- a-InGaZnO4 (cooling rate 3 K/ps), Zn atom (bonded to 4 O and 1 H; to 4 O without the defect; 1.92 Å from the defect) at interstitial H (charge -1; as H on metal; nearest metals Zn at 1.6 Å, Zn at 1.9 Å, In at 2.5 Å, Zn at 2.7 Å and In at 2.8 Å): r²SCAN (remark: such values missed their lab check; a learned potential made the glass; usually not the lowest form at this charge; includes a lasting rearrangement of the glass; the sign means little, as η is near 1) ⁶⁷Zn quadrupolar coupling constant C_Q -11.2 MHz, EFG tensor asymmetry 0.93
- In-Zn-O in the amorphous phase (In:Zn at. ratio 1:3), Zn atom (bonded to 4 O; 2.75 Å from the defect) at an O vacancy holding two H (charge +2; as one H on metal and a hydroxyl; the missing O was bonded to 3 In and 1 Zn; nearest metals Zn at 2.1 Å, In at 2.1 Å, In at 2.2 Å, In at 2.7 Å and Zn at 2.8 Å): LAK on r²SCAN geometries (remark: such values missed their lab check; a learned potential made the glass) ⁶⁷Zn quadrupolar coupling constant C_Q 16.8 MHz